First-principles data

According to r2SCAN meta-GGA, the (001) facet of orthorhombic YAgSe2 [P212121] (terminated by Se over YAg, Se and Se) has an outer atoms move out from slab middle (Se) of 0.16 Å. At the r²SCAN+U level, the (010) facet of monoclinic Ba5Mo2O10 [Cc] (terminated by half a plane of Ba4O2 over O) shows an outer atoms move out from slab middle (Ba) of -0.26 Å and an outer atoms move out from slab middle (O) of 0.20 Å. According to r2SCAN meta-GGA, the (010) facet of orthorhombic Y3Mg2Ir2PtZn [Amm2] (terminated by Y over Ir) has an outer atoms move out from slab middle (Y) of -0.11 Å. At the r2SCAN meta-GGA level, the (001) facet of monoclinic SrHfV2O8 [C2/m] (terminated by half a plane of Sr over O) shows an outer atoms move out from slab middle (Sr) of -0.34 Å. According to r2SCAN meta-GGA, the (110) surface of Ba2YbSbO6 [Fm-3m] (ending in 2 O over Ba2YbSbO2) has an outer atoms move out from slab middle (O) of -0.19 Å. At the r²SCAN+rVV10 level, the (100) surface of Cu2HgSnTe2S2 [C2] (ending in half a plane of Cu over Te) shows an outer atoms move out from slab middle (Cu) of -1.21 Å. According to r2SCAN meta-GGA, the (20-1) facet of monoclinic LaAg2F6 [C2/m] (terminated by F over Ag, F and F) has an outer atoms move out from slab middle (F) of -0.03 Å. According to r2SCAN meta-GGA, the (001) facet of monoclinic Ga4SnO8 [C2/m] (terminated by O over Ga) has an outer atoms move out from slab middle (O) of -0.09 Å. At the r2SCAN meta-GGA level, the (103) surface of Sc2ZrN3 [Immm] (ending in Sc2ZrN3 over Sc2ZrN3) shows an outer atoms move out from slab middle (Sc) of -0.09 Å, an outer atoms move out from slab middle (N) of -0.02 Å and an outer atoms move out from slab middle (Zr) of -0.10 Å. At the r²SCAN+rVV10 level, the (010) facet of orthorhombic Ba3SiS5 [Pnma] (terminated by Ba over S) shows an outer atoms move out from slab middle (Ba) of -0.41 Å. At the r2SCAN meta-GGA level, the (100) facet of monoclinic Ag2RuF8 [C2/m] (terminated by F over Ag) shows an outer atoms move out from slab middle (F) of 0.04 Å. According to r²SCAN+rVV10, the (010) facet of orthorhombic ordered Ba2Ge0.5Si0.5S4 [Pmc21] (terminated by Ba over 2 S) has an outer atoms move out from slab middle (Ba) of -0.17 Å. According to r2SCAN meta-GGA, the (10-10) facet of hexagonal Zr6TiBi2 [P-62m] (terminated by Zr over Bi) has an outer atoms move out from slab middle (Zr) of -0.32 Å. According to r2SCAN meta-GGA, the (10-10) facet of hexagonal La3AgGeS7 [P63] (terminated by half a plane of Ag over S) has an outer atoms move out from slab middle (Ag) of -0.16 Å. At the r2SCAN meta-GGA level, the (0001) facet of hexagonal HoCuSi [P63/mmc] (terminated by half a plane of Ho over CuSi) shows an outer atoms move out from slab middle (Ho) of -0.31 Å. According to r²SCAN+rVV10, the (10-14) surface of Na4CdP2 [R-3m] (ending in Na (out of NaP) over P (out of NaP) and Na) has an outer atoms move out from slab middle (Na) of 0.14 Å. According to r2SCAN meta-GGA, the (101) facet of tetragonal BaRu2P2 [I4/mmm] (terminated by half a plane of Ba over Ru) has an outer atoms move out from slab middle (Ba) of -0.25 Å. According to r2SCAN meta-GGA, the (10-11) surface of CoNi4 [R-3m] (ending in half a plane of Co over Ni) has an outer atoms move out from slab middle (Co) of -0.14 Å. According to r2SCAN meta-GGA, the (20-1) surface of PtTi4S8 [C2/m] (ending in half a plane of Pt over 3 S) has an outer atoms move out from slab middle (Pt) of -1.20 Å. According to r²SCAN+rVV10, the (10-14) facet of rhombohedral KBiSe2 [R-3m] (terminated by Se over KBi) has an outer atoms move out from slab middle (Se) of -0.05 Å. According to r²SCAN+rVV10, the (10-11) facet of rhombohedral Cs3Y2Br9 [R-3c] (terminated by Br (out of CsBr2) over Br, CsBr (out of CsBr2) and Y) has an outer atoms move out from slab middle (Br) of -0.03 Å. At the r2SCAN meta-GGA level, the (110) surface of SmTl3 [Pm-3m] (ending in half a plane of Tl over SmTl) shows an outer atoms move out from slab middle (Tl) of -0.09 Å. At the r2SCAN meta-GGA level, the (10-10) facet of hexagonal Yb2Sn [P63/mmc] (terminated by half a plane of Yb over YbSn) shows an outer atoms move out from slab middle (Yb) of -0.35 Å. According to r2SCAN meta-GGA, the (010) facet of monoclinic CuInSeS [Cc] (terminated by Se over In) has an outer atoms move out from slab middle (Se) of 0.01 Å.